Computed values

Compound	Case	Method	Remark	log10(k_des/s⁻¹) at 200 °C	log10(k_des/s⁻¹) at 300 °C	log10(k_des/s⁻¹) at 400 °C
MoO2(acac)2 adsorbed on Mo(111)	acac: acetylacetonate	detailed balance with unit sticking on rev-vdW-DF2	this method missed its lab check on binding energies; some starts fell apart, so it may be short-lived	-52.0	-39.0	-29.9
cyclo[C(CHCH3)CHCHCHCH] adsorbed on Ru(10-11)	-	detailed balance with unit sticking on optB88-vdW//rev-vdW-DF2	the same calculation in rev-vdW-DF2 missed its lab check on binding energies	-20.7	-13.8	-8.9
SiHCl3 adsorbate on a Mo/Si-terminated (110) slab of tetragonal MoSi2	-	detailed balance with unit sticking on rev-vdW-DF2	this method missed its lab check on binding energies	-2.5	0.8	3.0
BH2OC(CF3)(CHC(CF3)(O)) adsorbate on Ir(211)	-	detailed balance with unit sticking on optB88-vdW//rev-vdW-DF2	the same calculation in rev-vdW-DF2 missed its lab check on binding energies; a bond is so stretched that an adsorbate may be little more than its pieces; some starts fell apart, so it may be short-lived	-11.1	-6.0	-2.5